DFT results

OH-terminated amorphous SiO2 (4.1 OH nm⁻²), band of the bend of OH bonded to Hf and Si (the lower in wavenumber of 2 such; one mode per cell) at the reacting site after the step (O)2HfCl2* + H2O → (O)2HfCl(OH)* + HCl (earlier: HfCl4 binds at O-H and loses Cl as HCl, then the grafted group loses Cl as HCl to another O-H), 1.5 nm² cell by r²SCAN+rVV10 (remark: not checked against measurements; one small patch, and a learned potential made the glass; the product may have lower forms; less sure, as it couples to atoms that were held) => infrared band strength per cell for out-of-plane polarisation 12 km/mol
OH-terminated amorphous InGaZnO4 (6.9 OH nm⁻²), band of the Hf-O stretch of O bonded to Hf and two Zn (mixed with the symmetric Zn-O stretch of O bonded to Hf and two Zn; one mode per cell) at the reacting site after the step O-H* + O-HfCl3* → (O)2HfCl2* + HCl (earlier: HfCl4 binds at O-H and loses Cl as HCl), 1.2 nm² cell by rev-vdW-DF2 (remark: not checked against measurements; one small patch, and a learned potential made the glass; the product may have lower forms) => infrared band strength per cell for out-of-plane polarisation 45 km/mol
β-Si3N4(0001) with NH2 and NH coverages of 6.0 and 6.0 nm⁻², band of the free N-H stretch of hydrogen-bonded NH2 bonded to Hf and Si (the lower in wavenumber of 2 such; one mode per cell) at the reacting site after the step N-HfCl(NH2)2* + NH3 → N-Hf(NH2)3* + HCl (earlier: HfCl4 binds at N-H and loses Cl as HCl, then NH3 replaces the grafted group's Cl with NH2, releasing HCl (twice)), 1.5 nm² cell by PBEsol (remark: not checked against measurements; the product may have lower forms; rough, from few k-points) => I_IR per cell (in-plane, x + y) 12 km/mol
hydroxylated α-Al2O3(0001), with 15.3 bridging OH per nm², band of the symmetric Hf-O stretch of OH bonded to Hf (mixed with the bend of OH bonded to Hf; antisymmetric Al-O stretch of OH bonded to two Al; one mode per cell) at the reacting site after the step O-H* + O-Hf(OH)3* → (O)2Hf(OH)2* + H2O (earlier: HfCl4 binds at O-H and loses Cl as HCl, then H2O replaces the grafted group's Cl with OH, releasing HCl (three times)), 1.4 nm² cell by rev-vdW-DF2 (remark: not checked against measurements; the product may have lower forms; less sure, as it couples to atoms that were held) => infrared band strength per cell for out-of-plane polarisation 140 km/mol
bare Ru(0001) surface, band of the antisymmetric Ti-Cl stretch of Cl bonded to Ru and Ti (one mode per cell) at the reacting site after the step TiCl4 → TiCl3* + Cl*, 1.0 nm² cell by PBEsol (remark: not checked against measurements; the product may have lower forms) => infrared band strength per cell for out-of-plane polarisation 0.1 km/mol
bare Rh(111) surface, band of the symmetric Rh-N stretch of N bonded to two C and two Rh (mixed with the motion of the slab's own bonds; one mode per cell) at the reacting site before the step NMe2* + H* → HNMe2 (earlier: HNMe2 dissociates at a bond to H), 1.0 nm² cell by r²SCAN+rVV10 (remark: not checked against measurements) => infrared band strength per cell for out-of-plane polarisation 1.3 km/mol
hydroxylated m-HfO2(-111) surface (OH coverage: 2.3 nm⁻² terminal, 2.3 nm⁻² bridging), band of the C-C stretch of CH3 bonded to C (mixed with the rock of CH3 bonded to C; bend of CH bonded to two C and Ru; the lower in wavenumber of 2 such; one mode per cell) at the reacting site after the step O-H* + Ru(EtCp)(dmpd) → O-Ru(EtCp)* + Hdmpd (dmpd = 2,4-dimethylpentadienyl), 1.3 nm² cell by rev-vdW-DF2 (remark: not checked against measurements; the product may have lower forms) => infrared band strength per cell for out-of-plane polarisation 0.0 km/mol
bare Ir(111), band of the Ir-C stretch of CH2 bonded to C and Ir (mixed with the skeletal bend at CH2 bonded to two C; one mode per cell) at the reacting site after the step Ru(EtCp)2 → C14H17Ru* + H* (Ru(EtCp)2 dissociates at a C-H bond of an ethyl's CH3), 1.0 nm² cell by PBEsol (remark: not checked against measurements; the product may have lower forms) => infrared band strength per cell for out-of-plane polarisation 0.0 km/mol
otherwise H-terminated Si0.25Ge0.75(001)-(2×1), band of the antisymmetric deformation of GeH3 bonded to Si (4 modes per cell) at the reacting site after the step Ge2H6(g) → GeH3* + GeH3* (at the two atoms of one dimer (bare Si and bare Si)), 2.5 nm² cell by rev-vdW-DF2 (remark: not checked against measurements; the product may have lower forms) => infrared band strength per cell for out-of-plane polarisation 3.0 km/mol
hydroxylated hexagonal La2O3(0001), with 10.0 OH per nm², band of the antisymmetric La-O stretch of OH bonded to three La (mixed with the bend of OH bonded to three La; one mode per cell) at the reacting site before the step O-H* + SiMe3(NMe2) → O-SiMe3* + HNMe2, 1.2 nm² cell by rev-vdW-DF2 (remark: not checked against measurements; one of several forms of this termination; less sure, as it couples to atoms that were held) => infrared band strength per cell for out-of-plane polarisation 1.1 km/mol
fully passivated Si(100)-2×1 with one OH on each dimer atom along one side of the row and one H on each along the other, band of the O-H stretch of OH bonded to Si (one mode per cell) at the reacting site before the step O-H* + SiMe3(NMe2) → O-SiMe3* + HNMe2, 1.2 nm² cell by PBEsol (remark: not checked against measurements) => infrared band strength per cell for out-of-plane polarisation 19 km/mol
GaN(0001), with three Cl for every four top Ga atoms, band of the Ga-Cl stretch of Cl bonded to Ga (3 modes per cell), 1.0 nm² cell by PBEsol (remark: not checked against measurements; the slab has an unscreened polarization field; less sure, as it couples to atoms that were held; rough, from few k-points) => I_IR per cell (in-plane, x + y) 16 km/mol
bare β-Ga2O3(010), band of the umbrella of CH3 bonded to N (mixed with the antisymmetric deformation of CH3 bonded to Si; 2 modes per cell) at the reacting site after the step SiMe3(NMe2) → SiMe3* + NMe2*, 1.4 nm² cell by rev-vdW-DF2 (remark: not checked against measurements; the product may have lower forms) => infrared band strength per cell for out-of-plane polarisation 0.2 km/mol
bare Mo(110) surface, band of the C-H stretch of CH3 bonded to C (the lower in wavenumber of 2 such; one mode per cell) at the reacting site before the step Et* + H* → C2H6 (earlier: C2H6 dissociates at a bond to H), 1.1 nm² cell by rev-vdW-DF2 (remark: not checked against measurements) => infrared band strength per cell for out-of-plane polarisation 7.6 km/mol
clean monoclinic WO3(001) surface, band of the symmetric Hf-Cl stretch of Cl bonded to Hf (one mode per cell) at the reacting site after the step HfCl4 → HfCl3* + Cl*, 1.1 nm² cell by PBEsol (remark: not checked against measurements; the product may have lower forms; less sure, as it couples to atoms that were held) => infrared band strength per cell for out-of-plane polarisation 36 km/mol
OH/H-terminated AlN(10-10) (one OH on each surface Al, one H on each surface N), band of the O-H stretch of weakly hydrogen-bonded OH bonded to Al (4 modes per cell) at the reacting site before the step O-H* + HfCl4 → O-HfCl3* + HCl, 0.9 nm² cell by PBEsol (remark: not checked against measurements; rough, from few k-points) => I_IR per cell (in-plane, x + y) 690 km/mol
4H-SiC(0001), with one H on each top Si atom, band of the Si-H stretch of SiH bonded to three C (5 modes per cell) at the reacting site before the step Si-H* + Hf(NMe2)4 → Si-Hf(NMe2)3* + HNMe2, 1.0 nm² cell by PBEsol (remark: not checked against measurements) => infrared band strength per cell for out-of-plane polarisation 62 km/mol
H-terminated Si0.5Ge0.5(100)-(2×1) (one H per dimer atom), band of the Ge-H stretch of GeH bonded to Ge and two Si (one mode per cell) at the reacting site before the step Si-H* + Hf(NEtMe)4 → Si-Hf(NEtMe)3* + HNEtMe, 1.2 nm² cell by rev-vdW-DF2 (remark: not checked against measurements; one random arrangement of the alloy) => infrared band strength per cell for out-of-plane polarisation 18 km/mol
bare Ag(111) surface, band of the symmetric N-C stretch of CH3 bonded to N (one mode per cell) at the reacting site after the step SiMe3(NMe2) → SiMe3* + NMe2*, 1.2 nm² cell by r²SCAN+rVV10 (remark: not checked against measurements; the product may have lower forms) => infrared band strength per cell for out-of-plane polarisation 16 km/mol
hydroxylated wurtzite ZnO(0001) slab carrying 5.6 bridging OH groups per square nanometer, band of the O-H stretch of OH bonded to three Zn (3 modes per cell) at the reacting site before the step O-H* + HfCl4 → O-HfCl3* + HCl, 1.1 nm² cell by rev-vdW-DF2 (remark: not checked against measurements; the slab has an unscreened polarization field) => infrared band strength per cell for out-of-plane polarisation 2.5 km/mol